compound; system; theory; remark; result
near-interface O vacancy in SiO2/Si(110); 2.6 Å into the amorphous SiO2 from interface 1, total charge 0, reaction: Si-Si + a free H atom → Si• + H-Si, or a bridge of H; LC-ωPBE; "one path at one site in one model; not checked against measurements"; "initial-state energy relative to the neutral site and a free H atom 0.22 eV; energy of the transition state relative to the neutral site alone and a free H atom 2.11 eV; EFS relative to neutral site + free H atom -1.02 eV"
intact Si–N bond close to the Si3N4/polar-face Al0.25Ga0.75N interface; 1.1 Å into the amorphous Si3N4 from interface 2, the N face, (000-1), of Al0.25Ga0.75N against Si3N4, total charge 0, reaction: among the atoms of Si-N + a free H atom, a step that forms N-H; HISS; "one path at one site in one model; an end point may not be fully relaxed; the start is hardly a minimum; not checked against measurements"; initial-state energy relative to the neutral site and a free H atom -0.13 eV